Calculations on Mg at the Σ9 (221)[1-10] symmetric tilt grain boundary in fcc Cu (most stable site, one solute atom per 0.77 nm²) with r²SCAN yield a closest Mg-Cu separation at the solute atom of 2.41 angstrom, a net Bader charge of the Mg solute of 1.59 e and a Mg solute Voronoi volume of 13.8 Å^3.